Calculated properties

Ba7Hf4O13(O2)2 (P21/c)
functional: r²SCAN+rVV10
crystal elongation from the Wulff construction: 1.08
equilibrium morphology flatness: 1.93
Wulff area fraction of the main facet family: 52 %
weighted surface energy γ̄ (Wulff shape): 0.91 J/m²
formation energy at a particle size of 5 nm: -3.167 eV per atom
sphericity Ψ of the equilibrium particle shape: 0.79

Mn3In2Cl8 (C2/m)
functional: r²SCAN+rVV10
crystal elongation from the Wulff construction: 1.07
equilibrium morphology flatness: 2.24
Wulff area fraction of the main facet family: 49 %
weighted surface energy γ̄ (Wulff shape): 0.20 J/m²
formation energy at a particle size of 5 nm: -1.400 eV per atom
sphericity Ψ of the equilibrium particle shape: 0.81

RbNb4O10 (No. 12)
functional: r2SCAN
crystal elongation from the Wulff construction: 1.01
equilibrium morphology flatness: 1.61
Wulff area fraction of the main facet family: 39 %
weighted surface energy γ̄ (Wulff shape): 0.40 J/m²
formation energy at a particle size of 5 nm: -2.708 eV per atom
sphericity Ψ of the equilibrium particle shape: 0.83

TlErTe2 (No. 166)
functional: r²SCAN+rVV10
crystal elongation from the Wulff construction: 1
equilibrium morphology flatness: 1.48
Wulff area fraction of the main facet family: 56 %
weighted surface energy γ̄ (Wulff shape): 0.42 J/m²
formation energy at a particle size of 5 nm: -1.096 eV per atom
sphericity Ψ of the equilibrium particle shape: 0.86

Li2Ti4N5 (No. 164)
functional: r2SCAN
crystal elongation from the Wulff construction: 1
equilibrium morphology flatness: 4.83
Wulff area fraction of the main facet family: 63 %
weighted surface energy γ̄ (Wulff shape): 0.55 J/m²
formation energy at a particle size of 5 nm: -1.545 eV per atom
sphericity Ψ of the equilibrium particle shape: 0.61

MgZr4N5 (No. 87)
functional: r2SCAN
crystal elongation from the Wulff construction: 1.01
equilibrium morphology flatness: 1
weighted surface energy γ̄ (Wulff shape): 1.55 J/m²
formation energy at a particle size of 5 nm: -1.658 eV per atom
sphericity Ψ of the equilibrium particle shape: 0.81

K5As4 (No. 12)
functional: r²SCAN+rVV10
crystal elongation from the Wulff construction: 1.14
equilibrium morphology flatness: 1.44
Wulff area fraction of the main facet family: 23 %
weighted surface energy γ̄ (Wulff shape): 0.38 J/m²
formation energy at a particle size of 5 nm: -0.486 eV per atom
sphericity Ψ of the equilibrium particle shape: 0.88

La3GaHf5Se3S10 (No. 12)
functional: r2SCAN
crystal elongation from the Wulff construction: 1.15
Wulff area fraction of the main facet family: 88 %

La3CuO (No. 63)
functional: r2SCAN
crystal elongation from the Wulff construction: 1.01
equilibrium morphology flatness: 1.17
Wulff area fraction of the main facet family: 21 %
weighted surface energy γ̄ (Wulff shape): 0.77 J/m²
formation energy at a particle size of 5 nm: -1.097 eV per atom
sphericity Ψ of the equilibrium particle shape: 0.94

AgMn4Se8 (No. 216)
functional: r2SCAN
crystal elongation from the Wulff construction: 1
equilibrium morphology flatness: 1
weighted surface energy γ̄ (Wulff shape): 0.24 J/m²
formation energy at a particle size of 5 nm: -0.569 eV per atom

Cu4Sn3Sb (No. 194)
functional: r²SCAN+rVV10
remark: with most of the surface rearranged
crystal elongation from the Wulff construction: 1.14
equilibrium morphology flatness: 1
Wulff area fraction of the main facet family: 56 %
weighted surface energy γ̄ (Wulff shape): 0.97 J/m²
formation energy at a particle size of 5 nm: 0.139 eV per atom
sphericity Ψ of the equilibrium particle shape: 0.96

Na6Ba2SrTe6 (No. 164)
functional: r²SCAN+rVV10
crystal elongation from the Wulff construction: 1
equilibrium morphology flatness: 1.31
Wulff area fraction of the main facet family: 75 %
weighted surface energy γ̄ (Wulff shape): 0.32 J/m²
formation energy at a particle size of 5 nm: -1.388 eV per atom
sphericity Ψ of the equilibrium particle shape: 0.84

KCa4Hg2TlC16 (No. 12)
functional: r²SCAN+rVV10
crystal elongation from the Wulff construction: 1.15
equilibrium morphology flatness: 4.78
Wulff area fraction of the main facet family: 72 %
weighted surface energy γ̄ (Wulff shape): 0.71 J/m²
formation energy at a particle size of 5 nm: -0.014 eV per atom
sphericity Ψ of the equilibrium particle shape: 0.61

MnTi2O5 (C2/c)
functional: r2SCAN
crystal elongation from the Wulff construction: 1.05
equilibrium morphology flatness: 1.22
Wulff area fraction of the main facet family: 28 %
weighted surface energy γ̄ (Wulff shape): 1.07 J/m²
formation energy at a particle size of 5 nm: -2.883 eV per atom

Hf9PdZn3Pb (P63/mmc)
functional: r²SCAN+rVV10
crystal elongation from the Wulff construction: 1
equilibrium morphology flatness: 1.08
Wulff area fraction of the main facet family: 38 %
weighted surface energy γ̄ (Wulff shape): 1.76 J/m²
formation energy at a particle size of 5 nm: 0.167 eV per atom
sphericity Ψ of the equilibrium particle shape: 0.96

Hg2InBi5 (Cm)
functional: r²SCAN+rVV10
crystal elongation from the Wulff construction: 1.02
equilibrium morphology flatness: 1.02
Wulff area fraction of the main facet family: 24 %
weighted surface energy γ̄ (Wulff shape): 0.43 J/m²
formation energy at a particle size of 5 nm: 0.197 eV per atom
sphericity Ψ of the equilibrium particle shape: 0.96